DFT results

We ran PBE on As1 Bi1 Cs1 Pd1 Rb1 (Amm2, No. 38) and found that its excess enthalpy over a mechanical mixture of Amm2 Cs2PdBiAs and Amm2 Rb2PdBiAs is -1.191 meV/atom.